## β-Si3N4(0001) with 6.0 OH and 6.0 NH per nm², Al atom (bonded to 3 C, and to O of the surface) of intact adsorbed AlEt3, coverage 0.67 per nm²
r2SCAN ΔSCF on r2SCAN+rVV10 geometries results
remark: its lab check passed, but had no case like this; the surface is metastable, as it has a lower form; its calibration, in a metal, may not carry over
Al 2p3/2 BE (vs. E<sub>vac</sub> of the adsorbate-free surface, one-point calibration to experiment): 77.51 eV

## HfO2 in Pca21, Si on Hf's site next to interstitial O, charge +2, at a 3-fold site of O, C1 symmetry, local vibrational mode: the 4th highest of 4, mainly a stretch of O-O
r²SCAN results
remark: its lab check passed, but had no case like this
harm. freq.: 836 cm-1
harmonic vibrational wavenumber after ¹⁶O → ¹⁸O substitution of both defect O atoms: 816 cm-1
harmonic vibrational frequency with one ¹⁶O atom 1.49 Å from the defect's O replaced by ¹⁸O: 814 cm-1

## non-crystalline In–Ga–Zn oxide with [In]:[Ga]:[Zn] = 1:4:1, O atom (neighbours Ga at 1.79 Å (which has 3 O), Zn at 1.92 Å (4 O), In at 2.22 Å (6 O); 2.28 Å from the defect) at an O vacancy holding one H (charge +1; as H on metal; the missing O was bonded to 1 In, 1 Ga and 1 Zn; nearest metals Ga at 1.9 Å, In at 2.1 Å, Zn at 2.2 Å, Ga at 3.5 Å and Zn at 3.6 Å)
r²SCAN results
remark: not checked against measurements; a learned potential made the glass; without the cell's charged background, about 0.2 eV higher per unit of positive charge; with the core hole its sign may differ
initial-state oxygen 1s core-electron binding energy minus its mean value in the film without defects: -0.34 eV
O 1s binding energy shift in the initial-state approximation, relative to the same atom without the defect: 0.77 eV

## subsurface interstitial N under the Si-terminated NbSi2(10-12) surface, 1.0 N atoms/nm², most stable site 2.15 to 4.3 Å deep
rev-vdW-DF2 results
remark: this method missed its lab check on pure metals
E<sub>abs</sub> = E(host + N) − E(host) − [E(NH<sub>3</sub>, gas) − 3/2 E(H<sub>2</sub>, gas)]: 1.97 eV
energy relative to the N adatom: 2.42 eV

## 2H-aluminum nitride, complex of a S substitutional on N and a Ge substitutional on Al, charge -1, spin 1/2, about Cs symmetry, nucleus: S with 3 Al at 2.18 to 2.20 Å and 1 Ge at 2.52 Å, part of the defect, 2.52 Å from the atom with the most spin
r2SCAN on HSE06 geometries results
net spin within the atom's Voronoi cell: 0.132 electrons

## amorphous Pd<sub>80</sub>Si<sub>20</sub> with one Pd atom replaced by V, mean over sites
RPBE on r2SCAN geometries results
remark: the same calculation in r2SCAN missed its lab check; a learned potential made the glass; some hops differ from the host atom's; only 2 sites gave a value; sites were chosen for an easy hop of the host's atom
relative activation energy for vacancy hopping vs Pd (barrier difference less binding): 0.03 eV

## the reaction CuI* + Al* → AlI* + Cu* on Al-terminated θ-CuAl2(001) precovered with 15.7 Al per nm², 1.46 nm² cell
harmonic transition-state theory on optB88-vdW//rev-vdW-DF2 results
remark: the same calculation in rev-vdW-DF2 missed its lab check on clean surfaces' barriers; the surface itself rearranges; an adsorbed state may be short-lived; the barrier may be too low, as DFT didn't follow the whole path; DFT didn't follow the whole path
log10 of the site-normalized backward rate constant in s⁻¹ at unit coverages, 300 °C: 7.3

## clean Co(0001), reaction OMe* → O* + CH3* (ligand's decomposition on a metal; following MeOH → OMe* + H), 0.84 nm² cell
r2SCAN+rVV10 results
transition-state interatomic distance of the O–C bond broken in the reaction: 1.94 Å
lower bound on the imaginary vibrational wavenumber of the transition state: 648 cm-1